Computed values

reaction Ru(Me-amd)(CO)2* → Ru(Me-amd)(CO)* + CO* on Ru(0001), Me-amd: N,N'-dimethylacetamidinate by r2SCAN+rVV10//rev-vdW-DF2 (remark: the same calculation in rev-vdW-DF2 missed its lab check) => intrinsic activation energy of the surface step, from the adsorbed reactant 0.49 eV